With TPSS, we obtain for AlGaV2O8 in #8 (remark: doubtful: it includes the strain energy of another functional's geometry) a formation energy of -2.37 eV/atom. With GGA-PBEsol, we obtain for MnFe6 in #12 (remark: not the ground state; doubtful) a formation energy of 0.04 eV/atom. Calculations on TaVCo in #125 with HSE06 (remark: doubtful: it includes the strain energy of another functional's geometry) yield a formation energy of 0.09 eV/atom. Calculations on IrTeF in P3m1 with rev-vdW-DF2 yield a formation energy of -0.62 eV/atom. Calculations on Pd5Cu3 in #193 with LDA (remark: doubtful: it includes the strain energy of another functional's geometry) yield a formation energy of 0.08 eV/atom. With SOGGA, we obtain for HfAg4Zn in #216 a formation energy of 0.14 eV/atom. With N12, we obtain for PdPt6Ni5 in Immm (remark: doubtful: it includes the strain energy of another functional's geometry) a formation energy of -0.08 eV/atom. With MACE-MPA-0 (machine-learned potential), we obtain for MnFe in #164 a formation energy of 0.04 eV/atom. Calculations on Pd2CoSn in F-43m with BEEF-vdW yield a formation energy of -0.16 eV/atom. Calculations on Cd5Se4Te in #160 with r²SCAN yield a formation energy of -0.70 eV/atom. Calculations on Fe2CrCSn in #123 with HSE06 (remark: doubtful: it includes the strain energy of another functional's geometry) yield a formation energy of 0.30 eV/atom. With PET-MAD-S 1.6 (machine-learned potential), we obtain for AgAuGa2Se4 in #40 a formation energy of -0.40 eV/atom. With MS2, we obtain for SrNiS3 in #194 (remark: doubtful: it includes the strain energy of another functional's geometry) a formation energy of -0.96 eV/atom. With MACE-MPA-0 (machine-learned potential), we obtain for NbIr2 in #12 a formation energy of -0.43 eV/atom. Calculations on YRu3AlSn in #191 with rVV10 (remark: doubtful: it includes the strain energy of another functional's geometry) yield a formation energy of -0.19 eV/atom. With HSE06, we obtain for strontium metatantalate in #123 a formation energy of -3.14 eV/atom. With GGA-PBEsol, we obtain for TaW4Ru4 in #139 a formation energy of 0.14 eV/atom. With MS-B86bl, we obtain for HfTi3Ge2 in #164 a formation energy of -0.55 eV/atom. With GGA-PBEsol, we obtain for niobium monosulfide in #129 a formation energy of -0.91 eV/atom. With r²SCAN, we obtain for Sr2Cu2Al in #166 a formation energy of -0.19 eV/atom. With HSE06, we obtain for TlSbF4 in #5 (remark: doubtful: it includes the strain energy of another functional's geometry) a formation energy of -2.23 eV/atom. Calculations on HfPtGe in Pnma with GGA-PBEsol yield a formation energy of -0.97 eV/atom. With MACE-MPA-0 (machine-learned potential), we obtain for Pb3MgTeSSe2 in #12 a formation energy of -0.63 eV/atom. With LDA, we obtain for CsBaAs in #189 (remark: doubtful: it includes the strain energy of another functional's geometry) a formation energy of -0.63 eV/atom. With LDA, we obtain for HgPb4S3Se2 in I4/mmm a formation energy of -0.55 eV/atom. Calculations on HfSi5CGe5 in #156 with PET-OMat-S (machine-learned potential) yield a formation energy of 0.30 eV/atom. With GGA-PBEsol, we obtain for AgIn2BiSe2 in #119 a formation energy of -0.17 eV/atom. With WC, we obtain for Y2Hg2In in #127 (remark: doubtful: it includes the strain energy of another functional's geometry) a formation energy of -0.57 eV/atom. Calculations on Cs2CuTe2 in #12 with vdW-DF (remark: doubtful: it includes the strain energy of another functional's geometry) yield a formation energy of -0.75 eV/atom. Calculations on Sn5Ge6C in #6 with rSCAN (remark: doubtful: it includes the strain energy of another functional's geometry) yield a formation energy of 0.33 eV/atom. Calculations on Sc2Ni4SiGeC2 in #38 with HSE06 yield a formation energy of -0.41 eV/atom. Calculations on CsNaCd2Sb2 in P-3m1 with GGA-PBEsol yield a formation energy of -0.35 eV/atom.